Ba2IrZnS6 in Fm-3m by SCAN+rVV10 → average DOS within approximately ±0.2 eV of the Fermi level 1.244 states/eV per atom
O6Ti2W in P-31m, #162 by DFT-LDA → average DOS within approximately ±0.2 eV of the Fermi level 0.849 states/eV per atom, near-EF spin polarization 3.46 %, largest on-site spin moment 0.159 μB
CoFeRhV in Pmmm, #47 by GGA-PBEsol → average DOS within approximately ±0.2 eV of the Fermi level 0.852 states/eV per atom, average band velocity magnitude at EF 3.337 10⁵ m/s, near-EF spin polarization -9.51 %, Voigt–Reuss–Hill shear modulus 146.2 GPa, Hill-averaged Young's modulus 365.6 GPa, largest on-site spin moment 1.594 μB
BaIrP2Rh in I-4m2, #119 by DFT-LDA → average DOS within approximately ±0.2 eV of the Fermi level 0.531 states/eV per atom
IrPtNi3Al5 in P4mm by rSCAN → average DOS within approximately ±0.2 eV of the Fermi level 0.325 states/eV per atom
Ir2LuTi2 in I4/mmm, #139 by r²SCAN+rVV10 → average DOS within approximately ±0.2 eV of the Fermi level 0.861 states/eV per atom
F2OSb2Sr2Ti2 in I4/mmm, #139, +2% biaxial strain in the (001) plane by BLYP → average DOS within approximately ±0.2 eV of the Fermi level 0.453 states/eV per atom
Eu2Pt in Fm-3m by WC → average DOS within approximately ±0.2 eV of the Fermi level 3.559 states/eV per atom, average band velocity magnitude at EF 0.543 10⁵ m/s, near-EF spin polarization 91.16 %, largest on-site spin moment 6.752 μB
MgMnZn2N in P4/mmm, on the lattice of MgMnNi2N by OFR2 → average DOS within approximately ±0.2 eV of the Fermi level 0.371 states/eV per atom, near-EF spin polarization -12.25 %, largest on-site spin moment 2.346 μB
Mo in Im-3m, +2.4% uniaxial strain along [001] by r²SCAN → average DOS within approximately ±0.2 eV of the Fermi level 0.577 states/eV per atom, average band velocity magnitude at EF 8.219 10⁵ m/s, uniaxial tensile stress (negative in compression) 9.571 GPa
Co2Ru3 in I4/mmm, #139, +2.4% uniaxial strain along [001] by r²SCAN (remark: doubtful: it relaxed to a cell whose proportions differ from the given one's by over 8%) → average DOS within approximately ±0.2 eV of the Fermi level 1.090 states/eV per atom, near-EF spin polarization -26.26 %, largest on-site spin moment 2.036 μB, μ_orb of the most magnetic element 0.083 μB, strain energy per atom 3.914 meV per atom, uniaxial tensile stress (negative in compression) 3.242 GPa
Cu8Al in I4/mmm by r²SCAN → average DOS within approximately ±0.2 eV of the Fermi level 0.313 states/eV per atom, Voigt–Reuss–Hill shear modulus 54.19 GPa, Hill-averaged Young's modulus 145.8 GPa, C11 261.4 GPa, C12 74.49 GPa, C13 138.8 GPa
YScGe in I4/mmm by SCAN → average DOS within approximately ±0.2 eV of the Fermi level 1.097 states/eV per atom
GeSi2 in P63/mmc, #194, on the lattice of Ni2Ge by LAK → average DOS within approximately ±0.2 eV of the Fermi level 0.369 states/eV per atom
HfMo2N2Ti in Pm, #6, +6.75% shear strain between [001] and [010] by r²SCAN → average DOS within approximately ±0.2 eV of the Fermi level 0.441 states/eV per atom, strain energy per atom 29.18 meV per atom, shear stress component 10.74 GPa
CeCoSb2 in P4/nmm, #129 by mBEEF → average DOS within approximately ±0.2 eV of the Fermi level 1.227 states/eV per atom, near-EF spin polarization 47.10 %, largest on-site spin moment 1.203 μB
Ni4Pt in I4/m, #87, +2.4% biaxial strain in the (001) plane by DFT-LDA → average DOS within approximately ±0.2 eV of the Fermi level 1.616 states/eV per atom, near-EF spin polarization -71.75 %, largest on-site spin moment 0.623 μB
In4IrSc5 in P4/mmm, #123, -1% biaxial strain in the (001) plane by vdW-DF-C09 → average DOS within approximately ±0.2 eV of the Fermi level 0.865 states/eV per atom
MgNTi2 in C2/m, #12, on the lattice of MgZr2N by r²SCAN+rVV10 → average DOS within approximately ±0.2 eV of the Fermi level 0.773 states/eV per atom, average band velocity magnitude at EF 2.625 10⁵ m/s
HgPbS2 in P4/mmm, #123 by r²SCAN → average DOS within approximately ±0.2 eV of the Fermi level 0.284 states/eV per atom
GeSiTa in P3112, #151, -0.8% uniaxial strain along [0001] by MS-PBEl → average DOS within approximately ±0.2 eV of the Fermi level 0.340 states/eV per atom
Mg2OSc6 in Fm-3m, #225 by revTPSS → average DOS within approximately ±0.2 eV of the Fermi level 1.051 states/eV per atom
FeGa4Sc2Sn2 in I4/mmm, #139, +1.5% biaxial strain in the (001) plane, other dimensions held by r²SCAN (remark: doubtful) → average DOS within approximately ±0.2 eV of the Fermi level 0.244 states/eV per atom
zincblende cobalt mononitride by WC → average DOS within approximately ±0.2 eV of the Fermi level 0.724 states/eV per atom, average band velocity magnitude at EF 4.959 10⁵ m/s